Simulation summary

- Hf4AuCuC2 (hafnium gold copper carbide) (P-6m2): TM electronic DOS in a window of about ±0.2 eV centered on the Fermi energy 0.736 states/eV per atom
- intermetallic WRu4NiAl2 (R-3m), ε_biax = +1.2% in the (10-10) plane: HSE06 electronic DOS in a window of about ±0.2 eV centered on the Fermi energy 0.455 states/eV per atom, total energy per atom referenced to zero strain 5.880 meV atom⁻¹, mean in-plane stress σ_∥ (positive = tensile) 5.760 GPa
- intermetallic Ta2Mo3 (I4/mmm): HSE06 electronic DOS in a window of about ±0.2 eV centered on the Fermi energy 0.482 states/eV per atom, modulus of rigidity (Hill average) 92.49 GPa, Young's modulus (Voigt–Reuss–Hill average) 247.4 GPa, second-order elastic constant C11 454.7 GPa, second-order elastic constant C12 144.6 GPa, second-order elastic constant C13 160.4 GPa
- Rh2B (rhodium boride) (Pnnm), under 4 GPa pressure: r²SCAN electronic DOS in a window of about ±0.2 eV centered on the Fermi energy 0.803 states/eV per atom
- intermetallic Sr3Zn (P4/mmm): PBEsol electronic DOS in a window of about ±0.2 eV centered on the Fermi energy 0.910 states/eV per atom, avg. Fermi velocity v_F 3.463 10⁵ m/s
- Pt2Si3 (platinum silicide) (P6_3/mmc), uniaxially strained by +1% along [11-20]: PBEsol electronic DOS in a window of about ±0.2 eV centered on the Fermi energy 0.289 states/eV per atom, total energy per atom referenced to zero strain 0.463 meV atom⁻¹, σ (uniaxial, tension positive) 0.987 GPa
- intermetallic Ta3Ru4Ti (I4/mmm): WC electronic DOS in a window of about ±0.2 eV centered on the Fermi energy 0.889 states/eV per atom
- intermetallic Co5AlCu (I4mm), +1.6% biaxial strain parallel to (001), zero out-of-plane strain: EV93 electronic DOS in a window of about ±0.2 eV centered on the Fermi energy 1.024 states/eV per atom, degree of spin polarisation around E_F -68.52 %, max. atomic spin moment m_s 1.790 μB